DFT results

Crystal & Case & Functional & Septet → quintet electronic energy change ΔE$_{el}$ [eV] \\
\hline
gaseous Cr(C6H6) & name: (benzene)chromium & r²SCAN-D4//ωB97X-D3(BJ) & 0.47 \\